First-principles data

According to RPBE + harmonic transition-state theory on rescaled r²SCAN geometries and vibrations, nitrogen hopping between interstitial positions in copper dialuminide (CuAl2) (I4/mcm, #140) (in the slowest direction, within the (001) plane) (remark: not checked against measurements) has a common logarithm of the diffusion constant in m² s⁻¹ at 100 °C of -36.3, a common logarithm of the diffusion constant in m² s⁻¹ at 400 °C of -22.6, a common logarithm of the diffusion constant in m² s⁻¹ at 800 °C of -16.2, an activation energy for diffusion from the Arrhenius slope at 400 °C of 2.29 eV and a log10 D0 (D0 in m²/s, T = 400 °C) of -5.4.

At the RPBE//rev-vdW-DF2 level, CH2CHCH2 overlayer on CoSi(100) with both Co and Si exposed (1.17 nm² cell) (remark: not checked against measurements) shows a mean energy of formation per adsorbate from CH4(g) and H2(g) at 6.8 per nm² of 4.32 eV.

According to DD-PBE0, oxygen interstitial defect in amorphous In-Ga-Zn oxide of metal composition In:Ga:Zn = 1:1:4 (at a site where it rests at charge 0 as a peroxide ion, with O bonded to Zn at 2.09 Å, Zn at 2.48 Å, In at 2.58 Å, and O bonded to Zn at 2.07 Å, In at 2.20 Å, In at 2.23 Å) (remark: a learned potential made the glass; not checked against measurements, and a related check on crystals missed; a single hole may be bound too weakly; one site in one model) has a (0/-) charge transition level below the CBM of 1.23 eV, a (-/2-) charge transition level below the CBM of 1.51 eV, a (0/-) charge transition level above the VBM of 2.05 eV and a (-/2-) charge transition level above the VBM of 1.78 eV.

At the ωB97M-V//PBE0-D3(BJ) level, the gas-phase reaction Pb(OMe)2 → Pb(OMe) + OMe (remark: not checked against measurements) shows an enthalpy of bond dissociation at 298 K of 263.5 kJ mol⁻¹, a Gibbs free energy of reaction at 298 K and 1 bar of 217 kJ mol⁻¹, a Gibbs free energy of reaction at 500 K and 1 bar of 183 kJ mol⁻¹ and a Gibbs free energy of reaction at 700 K and 1 bar of 149 kJ mol⁻¹.

At the PBE0-D3(BJ)//ωB97X-D3(BJ) level, the polar dissociation of an isolated ReH2 molecule to ReH⁺ and H⁻ by electron impact (remark: not checked against measurements; a ground state's spin is unsure) shows a thermochemical onset at 0 K of 9.39 eV.

According to r²SCAN+rVV10, C2/m β-Ga2O3 as a free-standing (-201) film of 6 cation layers (indexed on a 12.2 × 3.0 × 5.8 Å cell, in-plane lattice relaxed, with areas as cut, bare) (remark: not checked against measurements) has a lower principal in-plane strain from the bulk's lattice (positive if tensile) of 0.78 %, a higher principal in-plane strain from the bulk's lattice (positive if tensile) of 0.97 % and an energy gained by relaxing the in-plane lattice of 3.5 meV per cation.

At the harmonic transition-state theory on r²SCAN+rVV10//rev-vdW-DF2 level, the reaction CH3* → CH2* + H* on Si-terminated NiSi2(111) (remark: the same calculation in rev-vdW-DF2 missed its lab check on barriers) shows a log₁₀ of the forward rate constant kf (s⁻¹) at 200 °C of -7.5, a log₁₀ of the forward rate constant kf (s⁻¹) at 300 °C of -4.0, a log₁₀ of the forward rate constant kf (s⁻¹) at 400 °C of -1.6 and a log10(k_rev/s⁻¹) at 300 °C, per site at unit coverages of 5.1.

According to LAK + Landauer transport, F solute at the Σ9 (221)[1-10] STGB in fcc Cu (substituting for Cu, 1.3 solute atoms per nm²) (remark: the same calculation in r2SCAN missed its lab check on pure metals' clean boundaries) has an excess specific resistance relative to the clean boundary of 0.138 fΩ m², a specific resistance of 0.391 fΩ m², a 1 − T̄ (T̄ = mean electron transmission probability) of 30.8 % and a Landauer G/A of 0.7874 ×10¹⁵ S/m².

According to ωB97M(2)//PBE0-D3(BJ), the gas-phase reaction GeH4 → GeH2 + H2 (remark: not checked against measurements) has a ΔrH(298 K) of 167.1 kJ mol⁻¹.

At the r2SCAN level, an O atom (bonded to 2 In and 1 Ga; 2.40 Å from the defect) at interstitial H (charge -1; as H on metal; nearest metals Ga at 1.5 Å, In at 3.0 Å, Ga at 3.2 Å, Ga at 3.4 Å and Ga at 3.5 Å) in low-density a-InGaZnO4 (ρ = 4.75 g/cm³) (remark: such values missed their lab check; a learned potential made the glass; usually not the lowest form at this charge) shows a ¹⁷O quadrupole coupling constant (C_Q) of 3.47 MHz and an electric field gradient asymmetry parameter of 0.38.

At the r2SCAN level, Ge on N's site in β-Si3N4 (P63/m) (in its lowest form at each charge) (remark: not checked against measurements) shows a charge-state +3 relaxation volume, Fermi level pinned to the valence band edge of 4.1 Å^3, a relaxation volume for q = +3, EF at the CBM of 11.0 Å^3, a formation energy shift per percent of tensile biaxial (001) strain, q = +3, at EF = EV of -302 meV/%, a rate of change of the formation energy with uniaxial-stress tensile strain along [100], q = +3, Fermi energy at the valence band edge, lowest value over orientations of -140 meV/% and a maximum strain derivative of the defect formation energy over orientations, uniaxial tension along [100], charge state +3, Fermi level at the VBM of -16 meV/%.

According to RPBE, D022 Al3Ta (I4/mmm) (D022 structure) (remark: not checked against measurements) has a combined area of the spin-up and spin-down Fermi surfaces of 5.68 Å⁻², a mean Fermi velocity vF of 4.34 ×10⁵ m/s and an electronic density of states at the Fermi energy, N(EF) of 0.212 states/(eV atom).

According to PBE0-D3(BJ)//ωB97X-D3(BJ), the gas-phase abstraction Ru(EtCp)(dmpd) + H → Ru(cyclo[C(CH2CH2)CHCHCHCH])(dmpd) + H2 (dmpd: 2,4-dimethylpentadienyl) (remark: the same calculation in ωB97M-V missed its lab check on transition metals' reaction enthalpies) has a reaction enthalpy ΔHr (298 K) of 46.3 kJ mol⁻¹.

According to HSE06, an aluminum substitutional on silicon neighboring a hydrogen interstitial (Al_Si–H_i) in 4H-silicon carbide (in its lowest form at each charge) (remark: the pair may not be bound; not checked against measurements) has a charge-state -2 relaxation volume, Fermi level pinned to the valence band edge of 6.7 Å^3, a relaxation volume for q = -2, EF at the CBM of 5.9 Å^3, a formation energy shift per percent of tensile biaxial (001) strain, q = -2, at EF = EV of -87 meV/%, a rate of change of the formation energy with uniaxial-stress tensile strain along [100], q = -2, Fermi energy at the valence band edge, lowest value over orientations of -40 meV/% and a maximum strain derivative of the defect formation energy over orientations, uniaxial tension along [100], charge state -2, Fermi level at the VBM of -32 meV/%.

According to r²SCAN + transition-state theory with a kT/h prefactor, O-vacancy defect near the interface of an amorphous SiO2 film on amorphous InGaZnO4 (model #2) (6.4 Å into the amorphous InGaZnO4 from interface 2, total charge +2, reaction: H in the O vacancy + H on a nearby anion → the vacancy + H2) (remark: one path at one site in one model; an end point may not be fully relaxed; not checked against measurements) has an order of magnitude, log10(k/s⁻¹), of the forward rate with zero-point vibrational energy correction at 125 °C of -0.6, an order of magnitude, log10(k/s⁻¹), of the forward rate with zero-point vibrational energy correction at 400 °C of 5.1, a base-10 logarithm of the reverse rate constant (s⁻¹) including zero-point energy at 125 °C of 8.5 and a base-10 logarithm of the reverse rate constant (s⁻¹) including zero-point energy at 400 °C of 10.5.

According to r²SCAN with HSE06 band edges, a bismuth substitutional on zirconium (Bi_Zr) in ordered Hf0.5Zr0.5O2 (P21, #4) (an ordered alloy, in the growth that favours it most, with chemical potentials relative to the elements of -1.56 eV for Bi and -9.04 eV for Zr) (remark: not checked against measurements) has a formation energy E_f of the defect with charge +1 for a Fermi level at the top of the valence band of -0.54 eV, a formation energy E_f of the defect with charge 0 for a Fermi level at the top of the valence band of 1.41 eV, a formation energy E_f of the defect with charge -1 for a Fermi level at the top of the valence band of 3.31 eV and a midgap formation energy of 0.45 eV.

According to r²SCAN with semicore states, an O atom (bonded to 3 Ga at 1.87 to 1.94 Å) in In-Ga-O in the amorphous phase (In:Ga at. ratio 1:2) (defect-free, quenched sample 2) (remark: such values missed their lab check; a learned potential made the glass) has a ¹⁷O quadrupole coupling constant (C_Q) of 4.89 MHz.

At the optB88-vdW//rev-vdW-DF2 level, the reaction Co(iPr-dad)2(g) + 2 SiH2I2(g) → CoSi2(s) + 2 CH3CH(CH3)NCCHNC(CH3)CH3(g) + 4 H2(g) + 4 I(g) (iPr-dad: 1,4-diisopropyl-1,4-diazabutadiene) (remark: this method missed its lab check, putting depositions too far uphill) shows an electronic energy of reaction of 9.39 eV, a Gibbs free energy of reaction at 200 °C and 1 bar partial pressure of each gas of 4.58 eV, a Gibbs free energy of reaction at 300 °C and 1 bar partial pressure of each gas of 3.69 eV and a Gibbs free energy of reaction at 400 °C and 1 bar partial pressure of each gas of 2.80 eV.

At the ωB97M-V//ωB97X-D3(BJ) level, the reaction VO2(OH)(g) + e⁻ → VO(OH)⁻(g) + O(g) (remark: not checked against measurements; unsure, as CCSD(T) disagrees) shows a thermochemical onset at 0 K of 4.04 eV.

At the scalar-relativistic LDA level, an isolated pair of neutral S and Hg atoms (lowest electronic state found, head-on collision, by centre-of-mass energy) (remark: not checked against measurements) shows a distance of closest approach r0 at E = 1 eV of 1.813 angstrom, a distance of closest approach r0 at E = 3 eV of 1.716 angstrom, a distance of closest approach r0 at E = 10 eV of 1.545 angstrom, a distance of closest approach r0 at E = 30 eV of 1.331 angstrom, a distance of closest approach r0 at E = 100 eV of 1.068 angstrom and a distance of closest approach r0 at E = 300 eV of 0.839 angstrom.

According to r²SCAN+rVV10, a surface Ge atom (bonded to H and 2 Ge, and to Si of the adsorbate; 0.1 Å above the adsorbate-free surface's top heavy atom) beside reacted SiH2 (inserted into a surface Ge-Si bond) on H-terminated Si0.5Ge0.5(100)-(2×1) (one H per dimer atom) (coverage 0.82 per nm²) (remark: one random arrangement of the alloy; other products may be lower) has a d_Ge-H of 1.54 angstrom, a shortest Ge-Ge bond distance of 2.43 angstrom, a largest bond length d(Ge–Ge) of 2.44 angstrom and a d(Ge–Si_ads) of 2.38 angstrom.

At the ωB97M(2)//PBE0-D3(BJ) level, the gas-phase reaction cyclo[C(CH3)(SiH3)CHCHCHCH] → cyclo[C(SiH3)CHCHCHCH] + CH3 (remark: not checked against measurements) shows a heat of reaction, ΔH, at 298 K of 308.6 kJ mol⁻¹.

At the ωB97X-D3(BJ) level, gaseous Al(PH3)⁺ (singlet, cation of: (phosphine)aluminium) shows an Al–P distance of 2.767 angstrom.

At the dielectric-dependent range-separated hybrid r²SCAN level, monolayer puckered GeS (free-standing) containing Sb_Ge (remark: such values missed their lab check) shows a (+/0) charge transition level above the VBM of 1.83 eV, a (+/0) charge transition level below the CBM of 1.63 eV, a vacuum-aligned ε(+1/0) of -4.31 eV, a (0/-) charge transition level above the VBM of 2.22 eV, a (0/-) charge transition level below the CBM of 1.24 eV and a vacuum-aligned ε(0/-1) of -3.92 eV.